DFT results

- Ti in P6<sub>3</sub>/mmc, Ca diffusion via vacancies, on Ti's site, paired with a vacancy of Ti: r2SCAN (remark: a structure wasn't relaxed in its final electronic state) transition-state calcium magnetic moment 0.03 Bohr magnetons, V<sub>rel</sub> (saddle point) 5.1 Å3, nearest calcium-titanium distance at the transition state 2.90 Å